DFT results

Formula, Space group, System, Method, "Lowest Γ-point optical phonon frequency (r2SCAN, negative if imaginary) [cm⁻¹]", Highest optical phonon frequency at the Gamma point calculated with r2SCAN without LO/TO splitting [cm⁻¹], r2SCAN minimum phonon frequency ω_min over cell-doubling modes (< 0 if imaginary) [cm⁻¹], Most negative vibrational frequency with the r2SCAN meta-GGA (0 if all frequencies are real) [cm⁻¹], Phonon cutoff frequency from r2SCAN [cm⁻¹], First moment of the normalized r2SCAN phonon density of states [cm⁻¹]
CaCu3Zn2, P6/mmm, -, "r²SCAN, harmonic", 68, 246, 60, 0, 262, 150
Sr(OH)Cl (strontium chloride hydroxide), P63mc, -, "r²SCAN+rVV10, harmonic", 50, 3760, 34, 0, 3760, 557
BaInAs, Pnma, -, "r²SCAN+rVV10, harmonic", 43, 202, 31, 0, 203, 106
Ca3(BO3)2 (tricalcium borate), R-3c, -, "r²SCAN, harmonic", 78, 1275, 30, 0, 1370, 481
Ag2ZrTeO6, R-3, element: Zr, "r²SCAN, harmonic", 74, 820, 66, 0, 820, 313
BiCuTe2, P3m1, -, "r²SCAN+rVV10, harmonic", 41, 162, 14, 0, 164, 96
Y2Si, Cmcm, -, "r²SCAN, harmonic", 77, 307, 27, 0, 321, 160